Calculated properties

1. (0001) surface of β-Si3N4 covered by 6.0 NH2 and 6.0 NH per nm², reaction N-H* + ZrCl4 → N-ZrCl3* + HCl (first ligand exchange), surface cell area 1.50 nm²: r2SCAN+rVV10 (remark: this method missed its lab check on barriers; a higher saddle may lie on the way) E_TS relative to separated reactants -0.45 eV, barrier for the back reaction out of an intermediate 0.65 eV